Simulation summary

Calculations on the AlGaOs(113) surface (Fdd2, No. 43) with DFT (r2SCAN) (remark: may be polar) yield a specific surface energy of 2.05 J/m^2.
Calculations on Pd4S (P-421c) with DFT (r2SCAN) yield a K0 of 157 GPa.
Calculations on AlSrSbO₄ (P2₁/c, No. 14) with DFT (r2SCAN) yield a ΔEf of -2.56 eV per atom.
With hybrid DFT (HSE06), we obtain for AlAsO₄ (C222₁, No. 20) a calculated band gap Eg of 6.28 eV.
Calculations on Al₂Ag₃La₃ (Cmcm, No. 63) with DFT (r2SCAN) yield a ρ_calc of 6.45 g/cm³, a decomposition energy (negative if stable) of 33 meV atom⁻¹, an E_coh of 3.81 eV per atom and a total density of states (TDOS) at EF of 0.74 per eV per atom.
With DFT (r2SCAN), we obtain for Cs₄NaPbN₃S₃ (P1, No. 1) a calculated band gap Eg of 2.86 eV.
With DFT (r2SCAN), we obtain for BaNi9 (P-3) an elastic shear modulus of 25 GPa and a Young modulus of 66 GPa.
Calculations on Pd₉Cu₃Rb₈S₁₆ (Cm, No. 8) with r²SCAN+rVV10 yield a ρ_calc of 4.54 g/cm³ and an E_coh of 3.80 eV per atom.